{"formula": "monoclinic hafnium oxide", "case": "(S_O + Zr_Hf) complex, charge -1, spin 1/2, on the O site with 3 Hf at a mean 2.08 Å, about C1 symmetry, nucleus: S with 3 Hf at 2.37 to 3.06 Å, 1 Zr at 2.40 Å and 2 O at 2.68 to 2.70 Å, part of the defect, 2.4 Å from the atom with the most spin", "xc": "r²SCAN on HSE06 geometries", "remark": "the isotropic part lacks core polarization", "isotropic ³³S hyperfine coupling a [MHz]": -3.99, "axial ³³S hyperfine coupling b (A∥ = a + 2b) [MHz]": 0.33}